Calculated properties

Calculations on a Ga atom (bonded to 4 O; 3.63 Å from the defect) at interstitial H (charge -1; as a hydroxyl; nearest metals Ga at 2.4 Å, In at 2.7 Å, Ga at 2.8 Å, Ga at 3.1 Å and Ga at 3.2 Å) in amorphous In-Ga oxide (In:Ga = 1:2) with DFT (r2SCAN) (remark: not checked against measurements; a learned potential made the glass; metals trap two of the electrons, and in HSE06 such forms are almost never as stable as charge +1; includes a lasting rearrangement of the glass; without the cell's charged background, about 0.2 eV higher per unit of positive charge; with the core hole its sign may differ) yield an initial-state gallium 1s core-electron binding energy minus its mean value in the film without defects of -0.20 eV and a change in the atom's initial-state Ga 1s binding energy on introducing the defect of 0.00 eV. With DFT (r2SCAN), we obtain for a Ga atom (bonded to 4 O; 2.94 Å from the defect) at an O vacancy (charge +2; the missing O was bonded to 3 Ga; nearest metals Ga at 2.2 Å, Ga at 2.3 Å, Ga at 2.4 Å, Ga at 2.9 Å and Ga at 3.3 Å) in amorphous gallium zinc oxide with an atomic Ga:Zn ratio of 5:1 (remark: not checked against measurements; a learned potential made the glass; without the cell's charged background, about 0.2 eV higher per unit of positive charge; with the core hole its sign may differ) an initial-state gallium 1s core-electron binding energy minus its mean value in the film without defects of 0.57 eV and a change in the atom's initial-state Ga 1s binding energy on introducing the defect of 0.18 eV.